{"formula": "MoIr", "sg": "P-6m2, No. 187", "xc": "optB88-vdW", "density of states within about 0.2 eV of the Fermi level [states/eV per atom]": 0.793, "mean Fermi velocity [10⁵ m/s]": 5.784, "Drude plasma energy (mean over directions) [eV]": 7.405, "Drude plasma energy (in the basal plane) [eV]": 7.534, "Drude plasma energy (along c) [eV]": 7.139, "resistivity times mean free path, ρλ (mean over directions) [10⁻¹⁶ Ω m²]": 5.769}